First-principles data

C10H16Cl6 [C2/c] was studied in r²SCAN+rVV10, where its elastic constant (C11) equals 23.2 GPa, its elastic constant (C12) equals 6.0 GPa, its elastic constant (C13) equals 7.4 GPa, its elastic constant (C22) equals 27.3 GPa, its elastic constant (C23) equals 5.0 GPa and its elastic constant (C33) equals 32.4 GPa.